Computed values

MgAu5Ga(112) surface in P4/mmm, 2 Au termination above MgAuGa / r2SCAN meta-GGA / work function: 4.8 eV
Y5Al2Sb(001) surface in I4/mcm, Sb termination above 2 Y / r2SCAN meta-GGA / work function: 4.1 eV
Al8Si(100) surface in I4/mmm, Al2Si termination above 3 Al / r2SCAN meta-GGA / work function: 4.2 eV
HfTiPd2Cu2In2 in P-4m2, (101) surface, ending in half a plane of Cu over HfTi / r2SCAN meta-GGA / work function: 4.0 eV
Sc6Al2N(110) surface in Fm-3m, half a plane of Sc termination above Sc2Al2N / r2SCAN meta-GGA / work function: 3.4 eV
Y4PdPt3(100) surface in Pm, Y termination above Pt / r2SCAN meta-GGA / work function: 3.2 eV
PuIr2Si2(101) surface in P4/nmm, half a plane of Pu termination above IrSi / r2SCAN meta-GGA / work function: 3.6 eV
SrVOSe2(100) surface in C2/m, half a plane of Se termination above O / r2SCAN meta-GGA / work function: 4.5 eV
Mn5Co3(001) surface in Cmmm, Mn3Co termination above Mn2Co2 / r2SCAN meta-GGA / work function: 4.7 eV
BaNiGe(101) surface in Pnma, Ba termination above BaGe / r2SCAN meta-GGA / work function: 1.9 eV
Ba2CoAuN(110) surface in P4/mmm, half a plane of Ba termination above CoAuN / r2SCAN meta-GGA / work function: 2.2 eV
half-Heusler yttrium palladium bismuthide(111) surface, Y termination above Pd / r2SCAN meta-GGA / work function: 3.2 eV
U2Pt2In in P4/mbm, (201) surface, ending in Pt over U / r2SCAN meta-GGA / work function: 3.4 eV
CaMgGe(101) surface in Pnma, CaGe termination above Ca / r2SCAN meta-GGA / work function: 2.8 eV
SrRhPt(001) surface in Imma, half a plane of Pt termination above Sr / r2SCAN meta-GGA / work function: 3.3 eV
CaAu4Si2 in Cmmm, (110) surface, ending in Au over Au and Si / r2SCAN meta-GGA / work function: 4.9 eV